Simulation summary

At the r2SCAN+rVV10 level, a surface Ir atom (bonded to 9 Ir, and to O of the adsorbate; 0.1 Å above the adsorbate-free surface's top heavy atom) beside intact adsorbed HCOOH on bare Ir(111) (coverage 0.98 per nm²) shows a smallest bonded Ir–Ir distance of 2.72 angstrom, a length of the longest iridium–iridium bond of 2.74 angstrom and an iridium–oxygen bond distance to the adsorbate of 2.16 angstrom.